Calculated properties

r2SCAN meta-GGA gives hexagonal Ta₅N₆ (P6₃/mcm, No. 193) a hyperbolic bandwidth of 0.00 eV, a C* value in CIELAB colour space of 2, a CIE L* of 74, an a* value of 2, a CIE b* of 1 and a minimum principal-axis plasma energy ħω_p,min of 2.79 eV.

r2SCAN+rVV10 predicts that a (1 0 0)-oriented surface of cubic PtSbAs (P2₁3, No. 198) has an ionization energy of 5.02 eV.